formula & space group & functional & formation energy [eV per atom] \\
\hline
NbW2AlN4 & P3m1 & DFT-r2SCAN & -0.63 \\
Sn2AsS & R-3m & DFT-r2SCAN & -0.19 \\